Calculated properties

B3LYP-D4/C-PCM gives wet-chemical Si-H bond oxidation by aqueous H2O2 in a Si(SiH3)3-H cluster representing silicon (oxidation in a single concerted step, etchant 1 M, no additional explicit water) (remark: this method missed its lab check; a closed shell was kept, though an open one is lower; B3LYP-D4 and ωB97M-V disagree, so the saddle may be misplaced) a Gibbs free energy increase at 25 °C between the two points that define the ωB97M-V barrier of 126.8 kJ/mol. B3LYP-D4/C-PCM predicts that HF-induced splitting of SiF3-Ge(GeH3)3 (SiGe model cluster) at its Si–Ge bond under aqueous conditions (3 added explicit waters, c(etchant) = 1 mol/L, along the associative path) (remark: this method missed its lab check; B3LYP-D4 and ωB97M-V disagree, so the saddle may be misplaced; a lower path may exist; ωB97M-V's barriers for Ge and SiGe are far above those from measured etch rates) has a Gibbs free energy increase at 25 °C between the two points that define the ωB97M-V barrier of 105.4 kJ/mol. B3LYP-D4/C-PCM predicts that F⁻ attack on a SiF3-OSiH3 cluster representing SiO2 with Si–O bond rupture in aqueous medium (microsolvated with 1 extra H2O, 1 mol·L⁻¹ etchant, associative (via adduct)) (remark: this method missed its lab check; with so few waters the barrier may be far off) has a Gibbs free energy increase at 25 °C between the two points that define the ωB97M-V barrier of 81.8 kJ/mol. B3LYP-D4/C-PCM gives the aqueous cleavage of the Si-N bond of Si(SiH3)3-NHSiH3 (a cluster model of silicon-rich nitride) by water (microsolvated by 3 additional waters, in pure water, associative channel) (remark: this method missed its lab check; ωB97M-V's Si-N barriers are far below those from measured etch rates) a Gibbs free energy increase at 25 °C between the two points that define the ωB97M-V barrier of 117.0 kJ/mol. B3LYP-D4/C-PCM predicts that the aqueous cleavage of the Ge-Ge bond of GeH-Ge at a corner of a ten-atom cage cut from germanium and capped with H, as on a (111) face (a cluster model of germanium) by F⁻ (1 M etchant, +3 explicit H2O, direct reaction, no adduct formed) (remark: this method missed its lab check; ωB97M-V's barriers for Ge and SiGe are far above those from measured etch rates) has a Gibbs free energy increase at 25 °C between the two points that define the ωB97M-V barrier of 171.2 kJ/mol. B3LYP-D4/C-PCM gives HF-induced splitting of Ge(SiH3)(OH)2-SiH3 (SiGe model cluster) at its Ge–Si bond under aqueous conditions (6 added explicit waters, c(etchant) = 1 mol/L, along the associative path) (remark: this method missed its lab check; ωB97M-V's barriers for Ge and SiGe are far above those from measured etch rates) a Gibbs free energy increase at 25 °C between the two points that define the ωB97M-V barrier of 152.6 kJ/mol. B3LYP-D4/C-PCM predicts that the aqueous cleavage of the Si-C bond of SiF3-CH=CH2 (a cluster model of a low-k film, as made or after a plasma) by water (microsolvated by 3 additional waters, in pure water, associative channel) (remark: this method missed its lab check) has a Gibbs free energy increase at 25 °C between the two points that define the ωB97M-V barrier of 114.1 kJ/mol. B3LYP-D4/C-PCM gives the oxidation of the Si–C bond in Si(OH)2F-CH3 (a cluster model of a low-k organosilicate dielectric) by aqueous H2SO5 (3 additional explicit water molecules, 1 M preassociated etchant, stepwise oxidation) (remark: this method missed its lab check) a Gibbs free energy increase at 25 °C between the two points that define the ωB97M-V barrier of 121.3 kJ/mol. B3LYP-D4/C-PCM predicts that the aqueous cleavage of the Si-C bond of Si(OH)F2-CH2SiH3 (a cluster model of SiC or SiCO) by water (helped by ethylenediamine) (3 added explicit waters, c(etchant) = 1 mol/L, along the associative path) (remark: this method missed its lab check) has a Gibbs free energy increase at 25 °C between the two points that define the ωB97M-V barrier of 134.2 kJ/mol. B3LYP-D4/C-PCM predicts that the reaction of the HF2⁻ anion with ScCl2(H2O)–NHSc(OH)2(H2O) (model compound for ScN) that cleaves the Sc–N linkage in water (3 additional explicit water molecules, 1 M etchant, pathway in which the metal first binds the incoming group) (remark: this method missed its lab check; rough, as its top isn't a saddle; the metal has fewer neighbors than in many solids, so may react far more easily than its film; the metal may hold too few waters; ωB97M-V's barriers on metals are below measured ones; forms with a further bridge, which can be much lower, were left out) has a Gibbs free energy increase at 25 °C between the two points that define the ωB97M-V barrier of 54.5 kJ/mol. B3LYP-D4/C-PCM predicts that aqueous-phase Si–O bond cleavage by H2O, aided by H3PO4, in the SiO_xN_y model cluster Si(OH)3-OSi(NH2)3 (3 added explicit waters, c(etchant) = 1 mol/L, along the associative path) (remark: this method missed its lab check) has a Gibbs free energy increase at 25 °C between the two points that define the ωB97M-V barrier of 95.7 kJ/mol. B3LYP-D4/C-PCM gives the aqueous cleavage of the Ge-H bond of GeH2(GeH3)-H (a cluster model of germanium) by acid hydrolysis with H3O⁺ (3 further explicit waters, etchant at 1 mol/L, direct path with no adduct) (remark: this method missed its lab check; ωB97M-V's barriers for Ge and SiGe are far above those from measured etch rates) a Gibbs free energy increase at 25 °C between the two points that define the ωB97M-V barrier of 143.5 kJ/mol. B3LYP-D4/C-PCM predicts that the aqueous oxidation of the Zn-S bond of Zn(OH)(H2O)2-SH (a cluster model of ZnS) by H2O2 (3 further explicit waters, etchant at 1 mol/L, multistep oxidation) (remark: this method missed its lab check; the metal has fewer neighbors than in many solids, so may react far more easily than its film; the metal may hold too few waters; ωB97M-V's barriers on metals are below measured ones) has a Gibbs free energy increase at 25 °C between the two points that define the ωB97M-V barrier of 99.2 kJ/mol. B3LYP-D4/C-PCM predicts that the aqueous oxidation of the Ge-Ge bond of GeH3-GeH3 (a cluster model of germanium) by peracetic acid with HF (3 further explicit waters, etchant at 1 mol/L, its parts already together, one-step oxidation) (remark: this method missed its lab check; B3LYP-D4 and ωB97M-V disagree, so the saddle may be misplaced; ωB97M-V's barriers for Ge and SiGe are far above those from measured etch rates) has a Gibbs free energy increase at 25 °C between the two points that define the ωB97M-V barrier of 123.9 kJ/mol. B3LYP-D4/C-PCM gives the splitting of the Ge-Ge bond by HF under aqueous conditions in the GeH2(GeH3)-GeH3 cluster representing germanium (1 M etchant, +2 explicit H2O, direct reaction, no adduct formed) (remark: this method missed its lab check; ωB97M-V's barriers for Ge and SiGe are far above those from measured etch rates) a Gibbs free energy increase at 25 °C between the two points that define the ωB97M-V barrier of 182.6 kJ/mol. B3LYP-D4/C-PCM predicts that HF-induced splitting of Ga(OH)2(H2O)-AsH2 (GaAs model cluster) at its Ga–As bond under aqueous conditions (+1 explicit H₂O, etchant 1 mol/L, metal coordinates the incoming group first) (remark: this method missed its lab check; the metal has fewer neighbors than in many solids, so may react far more easily than its film; the metal may hold too few waters; ωB97M-V's barriers on metals are below measured ones) has a Gibbs free energy increase at 25 °C between the two points that define the ωB97M-V barrier of 69.4 kJ/mol. B3LYP-D4/C-PCM predicts that HF2⁻-mediated Si–O bond scission in aqueous Si(OH)3-OSi(CH3)3 (a molecular model of a silylated oxide or low-dielectric-constant film) (3 added explicit waters, c(etchant) = 1 mol/L, along the associative path) (remark: this method missed its lab check) has a Gibbs free energy increase at 25 °C between the two points that define the ωB97M-V barrier of 85.2 kJ/mol. B3LYP-D4/C-PCM gives aqueous-phase rupture of the Ge–O linkage in Ge(OH)3-OSiH3, a cluster mimicking the oxide on SiGe, by the HF2⁻ anion (no further explicit solvent waters, etchant at 1 M, associative pathway) (remark: this method missed its lab check; with so few waters the barrier may be far off) a Gibbs free energy increase at 25 °C between the two points that define the ωB97M-V barrier of 25.3 kJ/mol. B3LYP-D4/C-PCM predicts that the aqueous cleavage of the Ge-Si bond of Ge(OH)-Si at a corner of a ten-atom cage cut from silicon and capped with H, as on a (111) face, with Si elsewhere (a cluster model of SiGe) by HF (1 M etchant, +3 explicit H2O, direct reaction, no adduct formed) (remark: this method missed its lab check; ωB97M-V's barriers for Ge and SiGe are far above those from measured etch rates) has a Gibbs free energy increase at 25 °C between the two points that define the ωB97M-V barrier of 157.6 kJ/mol. B3LYP-D4/C-PCM gives the Ge–O bond-breaking reaction Ge(OH)3-OSiH3 + F⁻ in water (SiGe oxide cluster model) (no further explicit solvent waters, etchant at 1 M, associative pathway) (remark: this method missed its lab check; with so few waters the barrier may be far off) a Gibbs free energy increase at 25 °C between the two points that define the ωB97M-V barrier of 66.8 kJ/mol. B3LYP-D4/C-PCM predicts that Si(OH)3–CH3 + OH⁻(aq) (Si–C cleavage, low-k SiCOH cluster model) (4 added explicit waters, c(etchant) = 1 mol/L, along the associative path) (remark: this method missed its lab check; B3LYP-D4 and ωB97M-V disagree, so the saddle may be misplaced) has a Gibbs free energy increase at 25 °C between the two points that define the ωB97M-V barrier of 165.7 kJ/mol. B3LYP-D4/C-PCM gives the aqueous cleavage of the In-O bond of In(OH)2(H2O)-OIn(OH)2(H2O) (a cluster model of In2O3) by H2SO4 (3 further explicit waters, etchant at 1 mol/L, its parts already together, a path on which the metal first binds the new group) (remark: this method missed its lab check; the metal has fewer neighbors than in many solids, so may react far more easily than its film; the metal may hold too few waters; ωB97M-V's barriers on metals are below measured ones; forms with a further bridge, which can be much lower, were left out) a Gibbs free energy increase at 25 °C between the two points that define the ωB97M-V barrier of 57.4 kJ/mol. B3LYP-D4/C-PCM predicts that Si–N bond cleavage in Si(NH2)2(OH)-N(SiH3)2 (a silicon nitride cluster model) by OH⁻ with N(CH3)4⁺ in aqueous solution (microsolvated by 3 additional H2O, c(preassociated etchant) = 1 mol/L, associative path) (remark: this method missed its lab check; ωB97M-V's Si-N barriers are far below those from measured etch rates) has a Gibbs free energy increase at 25 °C between the two points that define the ωB97M-V barrier of 83.1 kJ/mol. B3LYP-D4/C-PCM predicts that the aqueous cleavage of the Si-O bond of Si(NH2)(OH)2-OSiH3 (a cluster model of silicon oxynitride) by H2F3⁻ (3 further explicit waters, etchant at 1 mol/L, associative path) (remark: this method missed its lab check; probably overstates the barrier, as another protonated group would leave first) has a Gibbs free energy increase at 25 °C between the two points that define the ωB97M-V barrier of 50.3 kJ/mol. B3LYP-D4/C-PCM gives the aqueous cleavage of the Si-Si bond of SiF3-Si(SiH3)2GeH3 (a cluster model of SiGe) by OH⁻ (3 further explicit waters, etchant at 1 mol/L, associative path) (remark: this method missed its lab check) a Gibbs free energy increase at 25 °C between the two points that define the ωB97M-V barrier of 74.3 kJ/mol. B3LYP-D4/C-PCM predicts that the aqueous oxidation of the Si-H bond of Si-H on the dimer of a nine-atom cage cut from Si(100) and capped with H (a cluster model of silicon) by H2O2 with F⁻ (3 additional explicit water molecules, 1 M preassociated etchant, stepwise oxidation) (remark: this method missed its lab check) has a Gibbs free energy increase at 25 °C between the two points that define the ωB97M-V barrier of 117.6 kJ/mol. B3LYP-D4/C-PCM gives the aqueous cleavage of the Si-N bond of Si(NH2)2-NH in the ring Si(NH2)2NH(SiH2NH)3 (a cluster model of silicon nitride) by H3PO4 (3 further explicit waters, etchant at 1 mol/L, associative path) (remark: this method missed its lab check; ωB97M-V's Si-N barriers are far below those from measured etch rates) a Gibbs free energy increase at 25 °C between the two points that define the ωB97M-V barrier of 35.4 kJ/mol. B3LYP-D4/C-PCM predicts that the aqueous cleavage of the Si-C bond of Si(OH)3-CH3 (a cluster model of a low-k organosilicate) by acid hydrolysis with H3O⁺ (4 further explicit waters, etchant at 1 mol/L, dissociative path) (remark: this method missed its lab check; a structure keeps a stray imaginary mode; probably too high, as the hydronium must stay beside the bond) has a Gibbs free energy increase at 25 °C between the two points that define the ωB97M-V barrier of 162.9 kJ/mol. B3LYP-D4/C-PCM gives Cl2 oxidation of the Si-Si bond in SiH3-SiH3, a cluster model of silicon, in water (concerted oxidation with 3 additional explicit waters, etchant concentration 1 mol L⁻¹) (remark: this method missed its lab check) a Gibbs free energy increase at 25 °C between the two points that define the ωB97M-V barrier of 91.4 kJ/mol. B3LYP-D4/C-PCM gives H3PO4-induced splitting of Al(OH)F(H2O)-NHAl(OH)2(H2O) (AlN model cluster) at its Al–N bond under aqueous conditions (3 additional explicit water molecules, 1 M etchant, pathway in which the metal first binds the incoming group) (remark: this method missed its lab check; rough, as its top isn't a saddle; the metal has fewer neighbors than in many solids, so may react far more easily than its film; the metal may hold too few waters; ωB97M-V's barriers on metals are below measured ones; forms with a further bridge, which can be much lower, were left out) a Gibbs free energy increase at 25 °C between the two points that define the ωB97M-V barrier of 61.7 kJ/mol. B3LYP-D4/C-PCM gives Ge–Sn oxidation by HO2⁻(aq) in GeSn modeled as the GeF3-SnH3 cluster (3 extra explicit H2O, [etchant] = 1 M, multistep oxidation pathway) (remark: this method missed its lab check; another path, with a much lower barrier, may be taken instead; a lower path may exist) a Gibbs free energy increase at 25 °C between the two points that define the ωB97M-V barrier of 56.2 kJ/mol. B3LYP-D4/C-PCM gives the Si-Si oxidation step for Si in HF/H2O2/H2O solution (cluster model: SiH(OH)2-SiH3) (3 additional explicit water molecules, 1 M preassociated etchant, stepwise oxidation) (remark: this method missed its lab check) a Gibbs free energy increase at 25 °C between the two points that define the ωB97M-V barrier of 74.9 kJ/mol.